First-principles data

HISS gives the Ni(Sb)^{×} defect (5-fold site) in tetragonal lanthanum palladium nickel antimonide (La2Pd4NiSb3) (space group P-4m2) (simulation box of 30 atoms) an electronic DOS in a window of about ±0.4 eV centered on the Fermi energy of 0.450 states/eV per atom.
DFT-PBEsol predicts that the Bi(In) defect in tetragonal indium aluminum telluride (In2AlTe4) (space group I-42m) (1/8 substitution) has an electronic DOS in a window of about ±0.4 eV centered on the Fermi energy of 0.240 states/eV per atom.
DFT-r2SCAN gives the O(N) defect in hexagonal Hf4ZnN2S (space group P-6m2) (1/8 substitution) an electronic DOS in a window of about ±0.4 eV centered on the Fermi energy of 0.314 states/eV per atom.
DFT-HSE06 gives a neutral Si-on-Pt antisite in Nb2PtSi2 (space group P4/mbm) (30-atom cell) an electronic DOS in a window of about ±0.4 eV centered on the Fermi energy of 0.424 states/eV per atom.
DFT-HSE06 gives the Ta(Ti) defect in rhombohedral TiMo2Si2C5 (space group R3m) (1/4 substitution) an electronic DOS in a window of about ±0.4 eV centered on the Fermi energy of 0.289 states/eV per atom.
HSE06+D3(BJ) gives rhombohedral niobium molybdenum selenide (NbMoSe4) (space group R3m) an electronic DOS in a window of about ±0.4 eV centered on the Fermi energy of 0.332 states/eV per atom.
HISS predicts that the O(N) defect (site 2 of 3) in hexagonal niobium molybdenum nitride (Nb2MoN3) (space group P-6m2) (1/24 substitution) (remark: doubtful: the cells may differ in a second way, such as a distortion that only some of them made, so their differences needn't come from the stated change) has an electronic DOS in a window of about ±0.4 eV centered on the Fermi energy of 0.232 states/eV per atom.
DFT-PBEsol predicts that a neutral Ti interstitial in TiPt5P (space group P4/mmm) (28-atom cell) has an electronic DOS in a window of about ±0.4 eV centered on the Fermi energy of 0.849 states/eV per atom.